TASK predicts that oxygen vacancy (V_O) in the vicinity of the Al2O3/In0.5Ga0.5As(110) interface (2.5 Å into the amorphous Al2O3 from interface 2, the lower (110) face of In0.5Ga0.5As against Al2O3, at a site bonded to 3 Al) (remark: one site in one model; shallow levels aren't counted; includes a wider rearrangement of the stack; a lower structure may be missing) has a thermodynamically stable charge state for EF at the In0.5Ga0.5As valence band maximum of 2 e and a thermodynamically stable charge state at EF = E_CBM in In0.5Ga0.5As of 0.00 e.